When orthorhombic BaIn₄Te₇ (Pmn2₁, no. 31) is calculated with r²SCAN+rVV10, the hole effective mass in the heaviest direction is 2.98 mₑ, the VB1–VB2 splitting at the VBM is 0.04 eV, the smallest energy separation to the next band among states near the valence band maximum is 0.00 eV and the abs(E_v↑ − E_v↓) is 0.00 eV.
We ran r²SCAN+rVV10 on MgAl2Se2S2 (R-3m) (remark: or more) and found that its hole effective mass in the heaviest direction is 50 mₑ.
We ran r2SCAN on cubic Mg₂Ge₃O₈ (P4₃32, no. 212) and found that its hole effective mass in the heaviest direction is 22.42 mₑ, its VB1–VB2 splitting at the VBM is 0.04 eV, its smallest energy separation to the next band among states near the valence band maximum is 0.00 eV and its abs(E_v↑ − E_v↓) is 0.00 eV.
We ran r²SCAN+rVV10 on rhombohedral Cd₄ZnSe₅ (R3m, no. 160) and found that its hole effective mass in the heaviest direction is 2.85 mₑ, its VB1–VB2 splitting at the VBM is 0.00 eV, its smallest energy separation to the next band among states near the valence band maximum is 0.00 eV and its abs(E_v↑ − E_v↓) is 0.00 eV.
We ran r2SCAN on cubic Ba₂ZnTeO₆ (Fm3̄m, no. 225) and found that its hole effective mass in the heaviest direction is 2.21 mₑ, its VB1–VB2 splitting at the VBM is 0.00 eV, its smallest energy separation to the next band among states near the valence band maximum is 0.00 eV and its abs(E_v↑ − E_v↓) is 0.00 eV.
We ran a calculation of effective masses (r²SCAN on HSE06's structure, without spin-orbit coupling) on Zn4TeS3 (R3m) (remark: or more) and found that its hole effective mass in the heaviest direction is 50 mₑ.
We ran r²SCAN+rVV10 on monoclinic Ag₂CdSnSeS₃ (Cm, no. 8) and found that its hole effective mass in the heaviest direction is 3.13 mₑ, its VB1–VB2 splitting at the VBM is 0.06 eV, its smallest energy separation to the next band among states near the valence band maximum is 0.01 eV and its abs(E_v↑ − E_v↓) is 0.00 eV.